First-principles data

aqueous [Ga(C4H2O4)(H2O)4]⁺, octahedral, singlet, ligand bound by 2 carboxyl O; ligand, in any protonation state: maleate | B3LYP-D4/C-PCM with 12 explicit outer waters | average distance from gallium to the coordinated carboxyl oxygen: 1.946 Å | average Ga–OH₂ bond length: 2.005 Å | number of hydrogen bonds accepted from the solute by outer-shell water molecules: 8 | count of accepted hydrogen bonds from outer-sphere water: 4
V_O near the orthorhombic Hf₀.₅Zr₀.₅O₂(100)/amorphous SiO₂ interface, 3.0 Å into the orthorhombic Hf0.5Zr0.5O2 from interface 1, at a site bonded to 2 Hf + 2 Zr | HSE (remark: one site in one model) | net spin magnetic moment in charge state +2: 0.00 μ_B | shortest Hf···Hf separation across the vacancy, charge state +2: 3.65 Å
gaseous [MoEt4]2 | r²SCAN-D4//PBE0-D3(BJ) (remark: a ground state's spin is unsure) | energy of the quintet relative to the singlet: 0.2 kJ/mol
silicon (100)-(2×1) with a single chlorine on each dimer atom, etch step (*Ge)2(*SiCl)SiCl + Cl2(g) → (*Ge)2SiCl2 + *SiCl2 (Cl2 breaking the Si-Si dimer bond; Ge in place of two of the site's Si neighbours), 1.18 nm² cell | r²SCAN+rVV10 | change in zero-point energy on adsorption, before reaction: 0.01 eV | ΔZPE of reaction (separated reactants → product): 0.05 eV
reaction Ni(dmap)2* → Ni(CH3N(CH3)CHCH(CH3)O)(dmap)* + H* on Ni/Si-terminated NiSi(111), dmap: 1-dimethylamino-2-propoxide | harmonic transition-state theory on r²SCAN+rVV10//rev-vdW-DF2 (remark: the same calculation in rev-vdW-DF2 missed its lab check on barriers; the surface itself rearranges; DFT didn't follow the whole path) | log₁₀ of the forward rate constant kf (s⁻¹) at 200 °C: -10.7 | log₁₀ of the forward rate constant kf (s⁻¹) at 300 °C: -6.6 | log₁₀ of the forward rate constant kf (s⁻¹) at 400 °C: -3.7 | log10 of the reverse rate constant in s⁻¹ at 300 °C, per site at unit coverages: -23.1 | log10 of the reaction probability per gas-surface collision at 300 °C: 0.0
WCp adsorbed on W(110) | rev-vdW-DF2 | net charge of the adsorbed species by Bader analysis: 0.06 e | adsorption-induced work function change at a coverage of one adsorbate per 1.14 nm²: -0.51 eV | maximum harmonic vibrational wavenumber of the adsorbate: 3162 1/cm
β-Ga₂O₃(010), hydroxylated, terminal OH 5.8 nm⁻², bridging OH 5.8 nm⁻², reaction O-H* + SnBr4 → O-SnBr3* + HBr (first ligand exchange), 1.37 nm² cell | ωB97M-V//r²SCAN+rVV10 (remark: r2SCAN+rVV10 missed its lab check on barriers; a higher saddle may lie on the way; a lower path may exist) | ΔE‡ (from the adsorbed state): 1.55 eV | ETS relative to separated reactants: -0.08 eV | reverse barrier height with respect to an intermediate: 1.38 eV | overall activation energy, largest rise from any state to a later one, with desorption included: 1.65 eV
the reaction Ru(CH2CHCHCH2)(CO)3(g) + 3/4 CH3CH2OH(g) → Ru(s) + 1/4 CH2CHCHCH2(g) + 3/4 CH3CHO(g) + 3 CH2CO(g) | RPBE//rev-vdW-DF2 (remark: this method missed its lab check, putting depositions too far uphill) | electronic reaction energy ΔEr: 2.92 eV | Gibbs free energy of reaction at 200 °C and 1 bar partial pressure of each gas: 0.86 eV | Gibbs free energy of reaction at 300 °C and 1 bar partial pressure of each gas: 0.48 eV | Gibbs free energy of reaction at 400 °C and 1 bar partial pressure of each gas: 0.12 eV
elementary step CH₃N(CH₂)CH₃* + * → CH₃N(CH)CH₃* + H* on Cu(111) | r²SCAN+rVV10//rev-vdW-DF2 (remark: the same calculation in rev-vdW-DF2 missed its lab check) | forward barrier Ea,fwd, referenced to the adsorbed reactant: 1.00 eV
non-crystalline InGaZnO₄ formed by cooling at 3 kelvin per picosecond, Zn atom (bonded to 5 O; 3.56 Å from the defect) at an O vacancy holding one H (charge -1; as H on metal; the missing O was bonded to 2 In, 1 Ga and 1 Zn; nearest metals Zn at 1.7 Å, Ga at 1.7 Å, In at 2.0 Å, In at 2.3 Å and Zn at 3.2 Å) | HSE06 on r²SCAN geometries (remark: such values missed their lab check; a learned potential made the glass; it may ionize in a larger cell; metals trap two of the electrons, and in HSE06 such forms are almost never as stable as charge +1) | ⁶⁷Zn C_Q: 13.2 MHz
wurtzite Al0.83Sc0.17N with Gd on 4.17% of the cation sites, stress-free, one quasi-random Al38Sc8Gd2N48 cell | HSE (remark: this method missed its lab check; 4f levels left out) | calculated energy band gap (counting any defect levels): 4.9 eV
interstitial-type O defect near the boundary of non-crystalline Al₂O₃ on non-crystalline InGaZnO₄, 0.8 Å into the amorphous InGaZnO4 from interface 1, bonded to 1 O at charge +2, bonded to 1 Al + 1 Ga + 1 Zn at charge -2 | HSE (remark: one site in one model) | net spin magnetic moment in charge state +1: 1 μ_B | O–O bond length, the shortest bond of the O atom, in charge state +1: 1.294 Å | IAO partial charge on O (charge state +1): -0.25 e | maximum on-site spin moment from Hirshfeld partitioning, on O, charge state +1: 0.56 μ_B
gaseous Ru(acac), name: (acetylacetonato)ruthenium | ωB97M-V//ωB97X-D3(BJ) | Ru 5s AO contribution to the excess-electron MO (optimized anion): 77 % | contribution from outside the free atoms' occupied shells to the extra electron's orbital in the optimised anion: 16 % | RMS radius of the excess-electron orbital in the relaxed anion: 2.4 Å
amorphous SiO₂ film surface with an areal OH density of 4.1/nm², reaction O-H* + Ru(tmm)(CO)3 → O-Ru(CO)3(tmm·H)* (Ru(tmm)(CO)3 = tricarbonyl(trimethylenemethane)ruthenium) at a full inhibitor layer of benzotriazole (bound by benzotriazole + OH* → C6H4N3* + H2O; 2.1 per nm²), less one molecule per cell,, 1.45 nm² cell | r²SCAN+rVV10 (remark: not checked against measurements; one patch of a glass that a learned potential made; the reference layer relaxed to a lower form; the slab has a lower form) | energy change of reaction from isolated reactants to adsorbed products: -0.75 eV
the gas-phase dissociative ionization e⁻ + Zr(CH2Ph)Cl3 → ZrCl3⁺ + CH2Ph + 2 e⁻ | B2GP-PLYP-D3(BJ)//ωB97X-D3(BJ) (remark: not checked against measurements; spin-contaminated) | thermochemical onset at 0 K: 10.83 eV
a-In-Zn-O (cation ratio In:Zn = 1:3), Zn atom (bonded to 4 O at 1.92 to 2.01 Å), defect-free, quenched sample 1 | LAK on r²SCAN geometries (remark: such values missed their lab check; a learned potential made the glass; the sign means little, as η is near 1) | ⁶⁷Zn C_Q: -10.9 MHz